First-principles data

LAK on r2SCAN geometries run on low-density amorphous InGaZnO4 (4.75 g/cm³), O atom (neighbours Zn at 1.95 Å (which has 4 O), In at 2.09 Å (5 O), In at 2.09 Å (3 O); 3.78 Å from the defect) at an O vacancy holding one H (charge 0; as H on metal; the missing O was bonded to 2 In and 1 Ga; nearest metals Ga at 1.7 Å, In at 1.9 Å, Ga at 3.3 Å, In at 3.4 Å and Zn at 3.7 Å) (remark: not checked against measurements; a learned potential made the glass; this form is never the stable one in HSE06) finished: isotropic ¹⁷O hyperfine coupling = -84.0 MHz, principal ¹⁷O hyperfine value (smallest in size) = -73.0 MHz, principal ¹⁷O hyperfine value (middle in size) = -74.0 MHz, principal ¹⁷O hyperfine value (largest in size) = -105 MHz